Simulation summary

formula; space group; case; method; remark; result
baddeleyite-type hafnium oxide; -; As_O, on the O site with 4 Hf neighbours at a mean 2.20 Å, net spin 0 μB at charge +5 and 1 μB at charge +4, in a metastable form at charge +5; HISS; "it has rearranged away from the named sites; one charge is never the lowest (negative U); an unsure charge correction; such values missed their lab check"; "vertical emission energy if radiative (electron capture at charge +5) 1.41 eV; vertical photoionization energy (electron release from charge +4) 6.36 eV"
wurtzite GaN; P63mc; vacancy of Ga next to interstitial H, net spin 2 μB at charge 0 and 1 μB at charge -1; HISS; "the spin is unsure; such values missed their lab check"; "vertical emission energy if radiative (electron capture at charge 0) 1.56 eV; vertical photoionization energy (electron release from charge -1) 3.02 eV; vertical emission energy if radiative (hole capture at charge -1) 1.03 eV; vertical photoionization energy (hole release from charge 0) 2.50 eV"
4H-silicon carbide; P63mc; Ca_Si, on the quasi-cubic site of Si, net spin 2 μB at charge 0 and 1 μB at charge -1; DFT-HSE06; "the spin is unsure; such energies were too low in their lab check"; "vertical emission energy if radiative (electron capture at charge 0) 1.68 eV; vertical photoionization energy (electron release from charge -1) 2.43 eV; vertical emission energy if radiative (hole capture at charge -1) 0.71 eV; vertical photoionization energy (hole release from charge 0) 1.46 eV"
diamond cubic silicon; -; Ga_Si-V_Si complex, net spin 0 μB at charge +1 and 1 μB at charge 0; DD-r2SCAN; such values missed their lab check; "vertical emission energy if radiative (electron capture at charge +1) 0.82 eV; vertical photoionization energy (electron release from charge 0) 1.06 eV; vertical emission energy if radiative (hole capture at charge 0) 0.09 eV; vertical photoionization energy (hole release from charge +1) 0.33 eV"
β-Si3N4; P63/m; O on N's site, on the N site with 3 Si neighbours at a mean 1.74 Å, net spin 1 μB at charge -2 and 0 μB at charge -3, in a metastable form at charge -2; DFT-HSE06; "it has rearranged away from the named sites; one charge is never the lowest (negative U); such energies were too low in their lab check"; "vertical emission energy if radiative (electron capture at charge -2) 1.20 eV; vertical photoionization energy (electron release from charge -3) 3.08 eV; vertical emission energy if radiative (hole capture at charge -3) 2.69 eV; vertical photoionization energy (hole release from charge -2) 4.56 eV"